DFT results

crystal  symmetry  system  method  remark  result  experimental value
Sr2MnBiO6  Fm-3m  -  AM05  -  density of states within about 0.2 eV of the Fermi level 0.144 states/eV per atom; spin polarisation near the Fermi level -1.46 %; largest spin moment on one atom 2.802 μB  -
cubic PbNbO$_3$  Pm-3m, No. 221  -  GGA-PBE  -  density of states within about 0.2 eV of the Fermi level 0.404 states/eV per atom  -
MoReSe$_4$  -  free-standing 2D crystal, -0.75% biaxial strain in its plane  r²SCAN  -  density of states within about 0.2 eV of the Fermi level 0.386 states/eV per atom  -
W4AlN5  I4/m  at 3 GPa  GGA-PBEsol  doubtful  density of states within about 0.2 eV of the Fermi level 0.215 states/eV per atom  -
trigonal MoSi$_3$C$_4$  P3m1, No. 156  -  DFT-LDA  -  density of states within about 0.2 eV of the Fermi level 0.234 states/eV per atom  -
orthorhombic HfVMn  Imma, No. 74  -2% uniaxial strain along [001]  GGA-PBE  -  density of states within about 0.2 eV of the Fermi level 0.700 states/eV per atom; energy relative to the unstrained cell 3.030 meV/atom; uniaxial stress, positive in tension -3.110 GPa  -
trigonal EuGeN$_2$  P3m1, No. 156  -  r²SCAN+rVV10  doubtful  density of states within about 0.2 eV of the Fermi level 0.641 states/eV per atom; spin polarisation near the Fermi level 85.26 %  -
Hf2ZrTiN4  P2/m  +2% biaxial strain in the (100) plane, other dimensions held  GGA-PBEsol  -  density of states within about 0.2 eV of the Fermi level 0.369 states/eV per atom; mean in-plane stress, positive in tension 11.94 GPa  -
monoclinic AlBNSb  Cm, No. 8  -2.25% uniaxial strain along [010]  GGA-PBEsol  -  density of states within about 0.2 eV of the Fermi level 0.312 states/eV per atom  -
rhombohedral TiWCN  R3m, No. 160  -  r²SCAN  -  density of states within about 0.2 eV of the Fermi level 0.316 states/eV per atom; mean Fermi velocity 6.419 10⁵ m/s  -
TiSTe  -  sheet  GGA-PBEsol  -  density of states within about 0.2 eV of the Fermi level 0.309 states/eV per atom  -
orthorhombic Ti$_3$Sn  -  -1% uniaxial strain along [010]  GGA-PBEsol  -  density of states within about 0.2 eV of the Fermi level 0.947 states/eV per atom; energy relative to the unstrained cell 1.020 meV/atom; uniaxial stress, positive in tension -1.221 GPa  -
tetragonal Mg$_4$MnO$_5$  I4/mmm, No. 139  +1% biaxial strain in the (001) plane  GGA-PBEsol  -  density of states within about 0.2 eV of the Fermi level 0.048 states/eV per atom; spin polarisation near the Fermi level 26.02 %; largest spin moment on one atom 4.267 μB; energy relative to the unstrained cell 1.488 meV/atom; mean in-plane stress, positive in tension 2.687 GPa  -
cubic LaTiO$_3$  -  -2.4% biaxial strain in the (001) plane  GGA-PBEsol  -  density of states within about 0.2 eV of the Fermi level 0.364 states/eV per atom; mean in-plane stress, positive in tension -10.18 GPa  -
SnPtTe4  P2/m  -  PBE+D3(BJ)  -  density of states within about 0.2 eV of the Fermi level 0.374 states/eV per atom  -
TaC  P63/mmc  -  revPBE  -  density of states within about 0.2 eV of the Fermi level 0.444 states/eV per atom  -
monoclinic HfTa$_3$Si$_2$Ge$_2$  Pm, No. 6  at 3 GPa  DFT-LDA  -  density of states within about 0.2 eV of the Fermi level 0.541 states/eV per atom  -
LaPt5  P6/mmm  -  GGA-PBEsol  doubtful  density of states within about 0.2 eV of the Fermi level 0.632 states/eV per atom  -
orthorhombic NiAuRuAl  Pmmm, No. 47  at 9 GPa  DFT-LDA  -  density of states within about 0.2 eV of the Fermi level 0.829 states/eV per atom; mean Fermi velocity 2.604 10⁵ m/s  -
orthorhombic LiPt$_4$Au$_2$Cd  Pmmm, No. 47  +2.4% biaxial strain in the (001) plane, other dimensions held  DFT-LDA  -  density of states within about 0.2 eV of the Fermi level 0.529 states/eV per atom; energy relative to the unstrained cell 21.77 meV/atom; mean in-plane stress, positive in tension 9.038 GPa  -
LaYTi2O6  R32  at 8 GPa  GGA-PBE  -  density of states within about 0.2 eV of the Fermi level 0.411 states/eV per atom; spin polarisation near the Fermi level 63.28 %; largest spin moment on one atom 0.742 μB  -
cubic CoFe  Pm-3m, No. 221  -2% uniaxial strain along [111]  DFT-LDA  -  density of states within about 0.2 eV of the Fermi level 0.842 states/eV per atom; spin polarisation near the Fermi level -68.17 %; largest spin moment on one atom 2.552 μB; energy relative to the unstrained cell 5.917 meV/atom; uniaxial stress, positive in tension -8.618 GPa  unstrained CoFe (ordered CsCl type, Pm-3m): ordered moment = 3.05 μB (for Fe, approximate)
monoclinic TaNb$_3$Se$_6$  Pm, No. 6  +2% biaxial strain in the (001) plane  GGA-PBE  -  density of states within about 0.2 eV of the Fermi level 0.506 states/eV per atom; energy relative to the unstrained cell 5.987 meV/atom; mean in-plane stress, positive in tension 2.107 GPa  -
1T-TiSe$_2$  -  -  r²SCAN+rVV10  -  density of states within about 0.2 eV of the Fermi level 0.194 states/eV per atom; mean Fermi velocity 3.385 10⁵ m/s  -